Simulation summary

With PBE+D3(BJ)+SOC, we obtain for cubic SrF2 [Fm-3m] a lowest ω$_{opt}$(Γ) (< 0 if imaginary) of 234.3 cm^-1.

With PBEsol, we obtain for In$_2$AlAs$_2$Sb [P3m1] a lowest ω$_{opt}$(Γ) (< 0 if imaginary) of 29.92 cm^-1.

With PBE, we obtain for GaAl$_3$N$_4$ [Pmm2] a lowest ω$_{opt}$(Γ) (< 0 if imaginary) of 178.8 cm^-1.

With PET-OMat-S (machine-learned potential), we obtain for CoNiTe$_2$ [R$\bar{3}$m] a lowest ω$_{opt}$(Γ) (< 0 if imaginary) of 88.65 cm^-1.

Calculations on Mg$_2$Bi [Fm$\bar{3}$m] with MACE-MPA-0 (machine-learned potential) yield a lowest ω$_{opt}$(Γ) (< 0 if imaginary) of 88.25 cm^-1.

With MACE-MPA-0 (machine-learned potential), we obtain for TiMnFe4 [P-6m2] a lowest ω$_{opt}$(Γ) (< 0 if imaginary) of 109.1 cm^-1.

Calculations on Li$_2$CdSiS$_4$ [I$\bar{4}$] (-3% uniaxial strain along [001], other dimensions held) with PBE yield a lowest ω$_{opt}$(Γ) (< 0 if imaginary) of 86.15 cm^-1 and an average ε$_∞$ of 4.670.

Calculations on HfFePdSi$_2$ [I$\bar{4}$m2] with PET-OMat-S (machine-learned potential) yield a lowest ω$_{opt}$(Γ) (< 0 if imaginary) of 101.3 cm^-1.

Calculations on SnTi$_3$C$_2$Ge$_2$ [P3m1] with PET-OMAD-S (machine-learned potential) yield a lowest ω$_{opt}$(Γ) (< 0 if imaginary) of -90.10 cm^-1.

Calculations on Cs$_2$TaNbO$_6$ [Fm$\bar{3}$m] with PBE yield a lowest ω$_{opt}$(Γ) (< 0 if imaginary) of -328.4 cm^-1.

Calculations on TiSi$_3$C$_4$ [P3m1] with PET-OMat-S (machine-learned potential) yield a lowest ω$_{opt}$(Γ) (< 0 if imaginary) of 124.9 cm^-1.

Calculations on LuScSi2O7 [C2] with SevenNet-0+D3(BJ) (machine-learned potential) yield a lowest ω$_{opt}$(Γ) (< 0 if imaginary) of 114.7 cm^-1.

Calculations on rock-salt LaSb [Fm$\bar{3}$m] (-2% biaxial strain in the (001) plane) with vdW-DF2 yield a lowest ω$_{opt}$(Γ) (< 0 if imaginary) of 96.49 cm^-1.

Calculations on ReO3-type WO$_3$ (-1.5% uniaxial strain along [111]) with PET-MAD-S 1.6 (machine-learned potential) yield a lowest ω$_{opt}$(Γ) (< 0 if imaginary) of -246.7 cm^-1.

With SevenNet-0 (machine-learned potential), we obtain for Zn3S2Te [I-4m2] (-4.5% biaxial strain in the (001) plane, other dimensions held) a lowest ω$_{opt}$(Γ) (< 0 if imaginary) of 36.78 cm^-1.

Calculations on gamma-TiAl [P4/mmm] (at 6 GPa) with PBEsol yield a lowest ω$_{opt}$(Γ) (< 0 if imaginary) of 289.2 cm^-1.